According to r²SCAN, In3PAs2(100) surface (Imm2, #44) (4.3 Å film) has a conduction band minimum below the vacuum level of 3.48 eV.
At the HISS level, ZrTaSi(100) surface (P4/nmm, #129) (3.8 Å film) shows a workfunction of 3.70 eV.
At the HSE12s level, the (010) surface of CdHg4SSe4 (Imm2) (4.3 Å film) shows an ionization potential (IP) of 5.98 eV.
At the r²SCAN level, a neutral Al vacancy (6-fold site) in Mg2InAl3O8 (C2/m) (28-atom cell) shows an avg. 1NN radial relaxation around the defect (+ outward, − inward) of 0.173 Å and a maximum displacement of a host atom from its unrelaxed position of 0.321 Å.
According to PBEsol, the (100) surface of Rh5Ge2Si (Pbam) (8.1 Å film) has a density of states N(E) averaged over approximately EF ± 0.2 eV of 0.780 states/eV per atom.
According to PBEsol, a (101)-oriented film of TaIr (about 11 Å thick ({210} on the underlying cubic axes)) has a cell parameter a of 3.890 Å, a unit cell dimension b of 9.165 Å, an average nearest-neighbour interatomic distance of 2.679 Å and an out-of-plane distance between the outermost atoms of 9.293 Å.
According to r²SCAN+D3(BJ), O1-NiO2 (P-3m1) has a cell parameter a of 2.773 Å.
According to PBEsol, Se substituting for Si (site 2 of 2) in 4H-SiC (P63mc) (1 in 16) has a substitutional energy of 5.95 eV.
According to optB88-vdW, Bi2VSbO8 (I-4, #82) (remark: doubtful: it includes the strain energy of another functional's geometry) has a BiVO4–BiSbO4 mixing energy (I41/a endmembers as reference) of 14.21 meV/atom.
According to r²SCAN, K2IrO4(001) surface (C2/m, #12) (5.8 Å film) has an average nearest-neighbour interatomic distance of 2.110 Å, an extent of the slab's atomic coordinates along the surface normal of 3.526 Å and a shortest interatomic distance d_min of 1.816 Å.
According to r²SCAN, LaPdGe2Si(100) surface (I4mm, #107) (4.4 Å film) (remark: doubtful) has a density of states N(E) averaged over approximately EF ± 0.2 eV of 0.471 states/eV per atom.
At the r²SCAN+D3(BJ) level, Te2AsPS (C2/m, #12) (remark: doubtful) shows a mean electronic dielectric constant ε∞ of 33.19 and a long-wavelength index of refraction (isotropic average) of 5.761.
According to HSE06, Sr4CaS5 (I4/mmm, #139) has a calculated largest eigenvalue gap in the neighborhood of the Fermi level of 3.437 eV and a calculated highest occupied to lowest unoccupied eigenvalue gap of 3.437 eV.
At the PBEsol level, Va(V)⁰ in HfV2WO10 (P4, #75) (28-atom cell) shows a net spin magnetisation per cell of 1 μB and a highest spin moment of any atom of 0.150 μB.
At the HSE06 level, Ti2Pt (I4/mmm, #139) shows a density of states N(E) averaged over approximately EF ± 0.2 eV of 0.429 states/eV per atom and a mean Fermi speed of 6.546 10⁵ m/s.
According to r²SCAN, La4SbSe2S(110) surface (Imma, #74) (6.1 Å film) has a density of states N(E) averaged over approximately EF ± 0.2 eV of 0.439 states/eV per atom.
At the v2-sregTM level, C(i)⁰ in Sc8C2O (C2/m, #12) (33-atom cell) shows a density of states N(E) averaged over approximately EF ± 0.4 eV of 0.897 states/eV per atom.
At the HSE06 level, Al(Pt) (site 5 of 5) in TaPt14Cu (P4/mmm, #123) (7.14% Al) shows a density of states N(E) averaged over approximately EF ± 0.4 eV of 0.563 states/eV per atom.
At the PBEsol level, Pb(W) in Ba2WO5 (Pnma, #62) (1 in 4) shows a substitutional energy of 8.73 eV.
At the rMS-RPBEl level, RuIr5 (Cmmm, #65) shows a density of states N(E) averaged over approximately EF ± 0.2 eV of 0.848 states/eV per atom.
At the PBEsol level, L12 NbRh3(311) surface (4.6 Å film) shows a workfunction of 4.50 eV.
At the PBEsol level, Pd(Pt) in RhPt2ZnO6 (Cmmm, #65) (1 in 6) (remark: doubtful: the k-mesh, or the interpolation on it, may be too coarse) shows a net spin magnetisation per cell of 1.374 μB and a highest spin moment of any atom of 0.299 μB.
According to LDA, a (110)-oriented film of Mg2ZrTi (about 8 Å thick) has a workfunction of 3.76 eV.
At the GAM level, Rh(Zr) in cubic barium zirconium oxide (Pm-3m, #221) (1 in 7) shows a substitutional energy of 8.16 eV.